We ran RPBE+D3 on Cu2TeSe (P-6m2) (-1% biaxial strain in the (0001) plane) and found that its calculated band gap is 0.00 eV.

When CrPCl (P$\bar{6}$m2) (at 6 GPa) is calculated with r2SCAN+rVV10, the magnetic moment is 0.89 μB per atom.

We ran PBEsol on K2TaNbO6 (P4/mmm) (+3.6% shear strain between [100] and [001]) (remark: doubtful) and found that its electron effective mass is 0.39 electron masses.

We ran PBEsol on B$_6$Sb (R$\bar{3}$m) and found that its calculated smallest direct gap is 2.378 eV.